Calculated properties

| Crystal | Space group | Case | Theory | Remark | Result |
|---|---|---|---|---|---|
| Sc2Br2Cl | #12 | neutral Li at an interstitial site, supercell of 30 atoms | r²SCAN+D3(BJ) | doubtful | total spin moment m_s of the cell 0.361 μB; largest single-site spin moment (m_max) 0.099 μB |
| SrMgAu5 | I-4m2 | (100) surface, 7.1 Å film | DFT-PBEsol | - | mean density of states in a window of roughly ±0.2 eV centred on E_F 0.333 states/eV per atom |
| BaRuCoO5 | #15 | - | DFT-PBEsol | doubtful | heat of formation -1.53 eV atom⁻¹ |
| LaSeCl (100) | #62 | 18.8 Å slab | DFT (r2SCAN) | - | electron affinity (EA) 4.42 eV |
| Cd3Zn2Te4Se | #8 | - | r²SCAN+D3(BJ)-ATM | - | excess enthalpy over a mechanical mixture of Cm Cd3Zn2Se5 and Cm Cd3Zn2Te5 13.32 meV/atom |
| HgSe (001) | #59 | 19.2 Å slab | DFT (r2SCAN) | doubtful: it includes the strain energy of another functional's geometry | surface formation energy 0.28 J/m² |
| Sr2Zr3O8 (110) | #12 | 5.6 Å slab | r²SCAN+D3(BJ) | - | electron affinity (EA) 1.67 eV |
| Zn6SSe2Te3 | #8 | Sb substitutional on Se (site 2 of 2), 1 of 4 replaced | DFT (r2SCAN) | - | theoretical energy gap between occupied and unoccupied states 0.000 eV |
| Ti2C | #141 | Pb substitutional on Ti, 1 of 16 replaced | DFT (r2SCAN) | - | mean density of states in a window of roughly ±0.4 eV centred on E_F 0.542 states/eV per atom |
| Li2AuSn2 (001) | #141 | 19.6 Å slab | DFT-PBEsol | doubtful | mean density of states in a window of roughly ±0.2 eV centred on E_F 0.371 states/eV per atom |
| Li2CN2 | I4/mmm | (100) surface, 3.7 Å film | LAK | - | IP 5.12 eV |
| LaV6Sn6 | #191 | - | DFT-PBEsol | without LO-TO splitting | highest phonon wavenumber at q = 0 (without LO–TO splitting) 306 cm-1 |
| Cu6InGa | #187 | neutral In-on-Cu antisite (site 2 of 2), pure-element reservoirs, 24-atom supercell | r²SCAN-L | doubtful: it includes the strain energy of another functional's geometry | formation energy 1.05 eV |
| stannite-type Cu2HgSnTe4 | - | Fe substitutional on Cu, 1 of 8 replaced | r²SCAN+rVV10 | doubtful: the moment doesn't fit the electron count, so bands are partly filled on this k-mesh | total spin moment m_s of the cell 3.332 μB; largest single-site spin moment (m_max) 3.108 μB |
| ZrSnS4 | Cm | sheet, 1 layer | HSE06+D3 | - | theoretical E_g^dir 1.848 eV |
| C2BiO3 | #12 | neutral vacancy on the O sublattice (1-fold site), supercell of 36 atoms | r²SCAN+D3(BJ) | - | average outward movement of the atoms coordinating the defect site -0.269 Å; displacement d_max of the most displaced host atom 0.586 Å |